DFT results

When Sn2Ti3S5Se5 (space group P3m1, trigonal) (at a pressure of 6 GPa) is calculated with DFT-LDA, the density of electronic states g(E) within roughly 0.4 eV on either side of the Fermi level is 0.286 states/eV per atom. When ZnMg5Te2SSe3 (space group P1, triclinic) is calculated with GGA-PBEsol, the total (electronic + ionic) dielectric constant is 8.